## molybdenum dinitride (P-6m2), point defect Cr_Mo, 1 in 12
DFT (r2SCAN) results
calculated widest gap near the Fermi level: 0.898 eV
calculated gap between filled and empty levels: 0.898 eV

## Cd3ZnTe4 (I-42m)
hybrid DFT (HSE06) results
calculated widest gap near the Fermi level: 1.643 eV
calculated gap between filled and empty levels: 1.643 eV

## CdI2-type silicon disulfide, point defect Se_S, 5.56% Se
r²SCAN+D3(BJ) results
calculated widest gap near the Fermi level: 1.613 eV
calculated gap between filled and empty levels: 1.613 eV

## BaYAgS2Se (Cmcm)
rVV10 results
calculated widest gap near the Fermi level: 1.453 eV
calculated gap between filled and empty levels: 1.453 eV

## hexagonal LaH3O3 (P63/m), neutral Li interstitial, 28-atom cell
r²SCAN+D4 results
calculated widest gap near the Fermi level: 3.288 eV
calculated gap between filled and empty levels: 0.561 eV

## calcium tellurate (Pbcn), point defect N_O (next to 2 Te), 1 in 32
rev-vdW-DF2 results
remark: doubtful
calculated widest gap near the Fermi level: 1.665 eV

## ThSnI6 (P-31c), Zr substituting for Th, 1 in 4
hybrid DFT (HSE06) results
calculated widest gap near the Fermi level: 1.889 eV
calculated gap between filled and empty levels: 1.889 eV

## K2PbSeTe (P-1), point defect Sn_Pb, 1 in 6
r²SCAN+rVV10 results
calculated widest gap near the Fermi level: 1.296 eV
calculated gap between filled and empty levels: 1.296 eV